Simulation summary

Within ωB97X-D3(BJ), the gas-phase reaction MoOF4 + HOSiH2OSiH2OH → Mo(OSiH2OSiH2OH)(OH)F4 (second reactant: a molecular model of a pair of neighbouring silanols; surface modeled: silica) is found to have a r(H···O) in the product (cleaved bond) of 3.13 Å, a H–O Mayer bond order in the product (broken bond) of 0.00, a length of the new molybdenum–oxygen bond in the reaction product of 1.83 Å, a Mayer bond order of the product's new molybdenum–oxygen bond of 1.02, a length of the new hydrogen–oxygen bond in the reaction product of 1.00 Å and a Mayer bond order of the product's new hydrogen–oxygen bond of 0.86.